Simulation summary

Q: What does TM give for a (100) film of Mg3Si2 (about 8 Å thick, with Li for the outermost Mg)?
A: The work function is 3.6 eV.

Task: estimate the DFT-r2SCAN result for yttrium on the americium site (Y_Am) in a sheet of americium oxybromide (x_Y = 25%) (remark: doubtful).
Answer: work function 5.2 eV

Task: estimate the optB88-vdW result for a slab model of the (100) surface of Sc3SiN (approximately 9 Å thick, indexed in the ordered unit cell, with In on the outermost Sc sites).
Answer: work function 4.0 eV

Task: estimate the DFT-PBEsol result for the (010) surface of TiMo11 in Cmmm (13.2 Å film).
Answer: work function 4.6 eV

Q: What does DFT-r2SCAN give for a Sc2Ru3Al(010) slab in Cmmm (19.7 Å thick layer)?
A: The work function is 4.3 eV.

Q: What does DFT-HSE06 give for a ScRuNiSi2(100) slab in I-4m2 (7.7 Å thick layer)?
A: The work function is 4.5 eV.

Task: estimate the DFT-r2SCAN result for a ScPt2Si(110) slab in Cmcm (3.4 Å thick layer).
Answer: work function 2.8 eV

Q: What does AM05 give for a TiHf2NbC4(11-20) slab in R3m (8.0 Å thick layer)?
A: The work function is 3.3 eV.

Task: estimate the DFT-HSE06 result for the (100) surface of Co2NiAgAl4 in Cmmm (9.1 Å film).
Answer: work function 3.9 eV

Q: What does DFT-HSE06 give for a Sc2Cr2CSi2(010) slab in C2/m (8.6 Å thick layer)?
A: The work function is 4.0 eV.

Q: What does DFT (LDA) give for a two-dimensional structure of BiIn3Te6 in P21/m (thickness of 2 layers)?
A: The work function is 4.7 eV.

Q: What does DFT-HSE06 give for the (100) surface of Hf2Ni2Zn3 in C2/m (8.2 Å film)?
A: The work function is 3.7 eV.

Q: What does optB88-vdW give for a Ta2Pd(100) slab in Fmmm (12.7 Å thick layer)?
A: The work function is 4.3 eV.

Q: What does DFT-PBEsol give for an Ir2Co5(11-20) slab in R-3m (5.2 Å thick layer)?
A: The work function is 4.8 eV.

Q: What does DFT-PBEsol give for a ScIrGa2(110) slab in Cmcm (3.8 Å thick layer)?
A: The work function is 3.9 eV.

Q: What does BEEF-vdW give for a slab model of the (110) surface of Sc3GaO (~13 Å thick, indexed on the ordered crystal's axes)?
A: The work function is 3.2 eV.

Task: estimate the DFT (LDA) result for a CaRu4Sn6(001) slab in I-42m (14.7 Å thick layer).
Answer: work function 4.6 eV

Task: estimate the vdW-DF3-opt1 result for a MgScCu2Ga2(11-20) slab in P-3m1 (8.5 Å thick layer).
Answer: work function 4.3 eV

Task: estimate the DFT-PBEsol result for an ordered SrMg0.5Zn0.5(11-20) slab in R3m (9.5 Å thick layer).
Answer: work function 3.0 eV

Task: estimate the v2-sregTM result for a two-dimensional structure of ordered AgBr0.5Cl1.5 in Pm (1 ML) (remark: doubtful).
Answer: work function 6.9 eV

Q: What does BEEF-vdW give for a Cu2In(001) slab in Cmcm (10.7 Å thick layer) (remark: doubtful)?
A: The work function is 4.6 eV.

Task: estimate the DFT-r2SCAN result for a Mg3HfPd4(110) slab in P4/mmm (11.5 Å thick layer).
Answer: work function 4.1 eV

Q: What does DFT-r2SCAN give for a TaTi2SiC4(11-20) slab in P3m1 (6.5 Å thick layer)?
A: The work function is 3.6 eV.

Task: estimate the DFT-r2SCAN result for a slab model of the (100) surface of VCo4Ga3 (film thickness ~8 Å, {110}-oriented with respect to the parent cubic axes, Cu in place of the outermost Co) (remark: doubtful).
Answer: work function 4.7 eV